DFT results

We ran DFT-r2SCAN on a (010) slab of NbGaSi (Fdd2, orthorhombic) and found that its work function is 3.76 eV.

When a (001) slab of KLi2Ti4Si8O24 (P-1, triclinic) is calculated with DFT-r2SCAN, the work function is 4.28 eV.

We ran r2SCAN+rVV10 on a (101) slab of PtTlPb (P4/nmm, tetragonal) and found that its work function is 3.92 eV.

We ran DFT (LDA) on a (001) slab of LaNiSi2 (Cmcm, orthorhombic) (spin-paired calculation) and found that its work function is 3.98 eV.

We ran r2SCAN+rVV10 on a (001) slab of BaLaSbS2 (P4/nmm, tetragonal) and found that its work function is 1.79 eV.

When a (10-17) slab of Th2GeC (R-3m, rhombohedral) is calculated with r2SCAN+rVV10, the work function is 3.14 eV.

When a (111) slab of antiperovskite Fe3InN (Pm-3m, cubic) is calculated with DFT-r2SCAN, the work function is 4.78 eV.

When the (101) surface of Y5Rh4Ge10 (P4/mbm) is calculated with DFT-r2SCAN, the work function is 3.92 eV.

We ran DFT-r2SCAN on a (001) slab of YAg8Al4 (I4/mmm, tetragonal) and found that its work function is 4.24 eV.

When a (114) slab of MgSb2 (Immm, orthorhombic) is calculated with r2SCAN+rVV10, the work function is 4.36 eV.

We ran DFT-r2SCAN on a (110) slab of VPt8 (I4/mmm, tetragonal) and found that its work function is 5.44 eV.

We ran DFT-r2SCAN on the (11-22) surface of C14 MoBe2 (P63/mmc) and found that its work function is 4.45 eV.

When a (101) slab of TmHfN2 (I4_1/amd, tetragonal) is calculated with DFT-r2SCAN, the work function is 2.38 eV.

We ran DFT-r2SCAN on a (023) slab of LaMg2Ru (Cmcm, orthorhombic) and found that its work function is 2.68 eV.

We ran DFT-r2SCAN on the (11-20) surface of MnFe6Co (R-3m) and found that its work function is 4.72 eV.

When a (100) slab of Ag (Fm-3m, cubic) is calculated with DFT-r2SCAN, the work function is 4.23 eV. Experiment gives the (100) surface of Ag (Fm-3m) a work function of 4.28 eV (single crystal, (100) face).

We ran DFT-r2SCAN on a (110) slab of orthorhombic Fe3B and found that its work function is 4.61 eV.

When the (103) surface of LiIr3O6 (Pnnm) is calculated with DFT-r2SCAN, the work function is 4.80 eV.

When the (100) surface of A15 V3Sb (Pm-3n) is calculated with DFT-PBEsol, the work function is 4.02 eV.

When the (031) surface of TiMnCo (Imma) is calculated with DFT-r2SCAN, the work function is 3.86 eV.

We ran DFT-r2SCAN on the (11-20) surface of FeGa (R-3m) and found that its work function is 4.61 eV.

When a (10-11) slab of Ni9RuCu2 (P-3m1, trigonal) is calculated with DFT-r2SCAN, the work function is 4.71 eV.

We ran DFT-r2SCAN on a (0001) slab of PbAl2S3 (P-3m1, trigonal) and found that its work function is 2.82 eV.

We ran r2SCAN+rVV10 on a (010) slab of AgCdZnTe3 (C2/m, monoclinic) and found that its work function is 5.15 eV.

We ran DFT-r2SCAN on the (112) surface of Fe5Ga2Si (I4/mmm) and found that its work function is 4.29 eV.

We ran DFT-r2SCAN on a (101) slab of IrGe (Pnma, orthorhombic) and found that its work function is 4.96 eV.

We ran DFT-r2SCAN on the (111) surface of ScMgPt2 (Fm-3m) and found that its work function is 3.86 eV.

We ran DFT-r2SCAN on a (001) slab of CsCa3O (P4/nmm, tetragonal) and found that its work function is 1.94 eV.

We ran r2SCAN+rVV10 on the (010) surface of RaNbO3 (Cmcm) and found that its work function is 2.44 eV.

When the (11-23) surface of RhB (P63/mmc) is calculated with r2SCAN+rVV10, the work function is 4.98 eV.

When a (0001) slab of RbHf7Zr2N10 (R-3m, rhombohedral) is calculated with DFT-r2SCAN, the work function is 2.26 eV.

We ran DFT-r2SCAN on a (150) slab of MnIrB (Cmcm, orthorhombic) and found that its work function is 4.92 eV.